Simulation summary

* organosilicate glass (SiCOH) with one methyl group to each Si (modelled as Si22C22O33H66), reaction Si-CH3 + HBr → Si-Br + CH4 of one molecule with one Si-CH3 bond, at one 1.84 Å bond picked as typical, with the attacked Si bonded to O at 1.62, O at 1.63, O at 1.63 and C at 1.84 Å, and the leaving C to 3 H and 1 Si at angles of 111°, 111° and 111° to the bond: r2SCAN+rVV10 (remark: the glass is a bond-switching model) ΔE_ZPE (free gas + empty glass → pre-reactive complex) 0.05 eV, zero-point energy correction to the transition-state energy relative to the free gas and the empty glass 0.06 eV, ΔZPE of reaction (free gas + empty glass → reacted glass + gas-phase by-product) 0.08 eV
* a-SiO_x with x = 1.75 (simulation cell: Si₄₀O₇₀), reaction Si-O + HBr → Si-Br + H-O of one molecule with one Si-O bond, single typical site: bond length 1.62 Å, Si under attack with 4 O neighbors, departing O with 2 Si neighbors and a bond angle of 127°: r2SCAN+rVV10 (remark: the glass is a bond-switching model) ΔE_ZPE (free gas + empty glass → pre-reactive complex) 0.05 eV
* amorphous-phase CaMgSi₂O₆, reaction Ca-O + H2 → Ca-H + H-O of one molecule with one Ca-O bond, one scissile bond of 2.31 Å picked for a low-energy TS, attacked Ca centre bearing 6 O, departing O bearing 1 Si and 2 Ca at 108° and 132° to the scissile bond: r2SCAN+rVV10 (remark: a learned potential made the glass) ΔE_ZPE (free gas + empty glass → pre-reactive complex) 0.14 eV
* amorphous-phase GeSe, reaction Ge-Ge + H2O → Ge-OH + H-Ge of one molecule with one Ge-Ge bond, at a 2.59 Å bond chosen for low transition-state and product energies, attacked Ge: 2 Se + 1 Ge, leaving Ge: 3 Se + 1 Ge at 107°, 116° and 122° to the bond: r2SCAN+rVV10 (remark: a learned potential made the glass) ΔE_ZPE (free gas + empty glass → pre-reactive complex) 0.06 eV, reaction-energy zero-point correction ΔZPE (free gas and pristine glass as reference) -0.02 eV
* borosilicate glass with an atomic ratio B:Si = 4:15 (modeled as Si₃₀B₈O₇₂), reaction B-O + H2 → B-H + H-O of one molecule with one B-O bond, for cleavage of one typical 1.37 Å bond between the B under attack (bound to 3 O) and the departing O (bound to 1 B and 1 Si, bond angle 118°): r2SCAN+rVV10 (remark: the glass is a bond-switching model) ΔE_ZPE (free gas + empty glass → pre-reactive complex) 0.14 eV
* SiO₂ glass with six Si atoms per OH group (represented by Si₃₆O₇₅H₆), reaction Si-OH + H2S → Si-SH + H2O of one molecule with one Si-OH bond, for cleavage of one 1.62 Å bond chosen for its low final-state energy, with attack on Si bound to 4 O and the leaving-group O joining 1 H and 1 Si at 118°: r2SCAN+rVV10 (remark: the glass is a bond-switching model) ΔE_ZPE (free gas + empty glass → pre-reactive complex) 0.05 eV, zero-point energy correction to the transition-state energy relative to the free gas and the empty glass 0.04 eV, ΔZPE of reaction (free gas + empty glass → reacted glass + gas-phase by-product) 0.04 eV
* a-Si:H with 10 at.% H (H₁₂Si₁₀₈ model), reaction Si-Si + H2S → Si-SH + H-Si of one molecule with one Si-Si bond, one typical site, d(Si–Si) = 2.36 Å, attacked Si bound to 4 Si, leaving Si to 4 Si, ∠(attacked–leaving–neighbor) = 88°, 102°, 111°: r2SCAN+rVV10 (remark: a learned potential made the glass; other bonds change too; some cells of the glass have a lower form) ΔE_ZPE (free gas + empty glass → pre-reactive complex) 0.07 eV, zero-point energy correction to the transition-state energy relative to the free gas and the empty glass -0.06 eV, reaction-energy zero-point correction ΔZPE (free gas and pristine glass as reference) 0.03 eV